First-principles data

Formula & Space group & Theory & Remark & Enthalpy of mixing ΔH$_{mix}$ from the Cmme end members RbAgZnSe$_{2}$ and RbCuZnSe$_{2}$ [meV per atom] \\
\hline
Zn$_{2}$AgCuRb$_{2}$Se$_{4}$ & No. 12 & PET-MAD-S 1.6 (machine-learned potential) & doubtful: the cell and its end members may not have kept one structure & -1.979 \\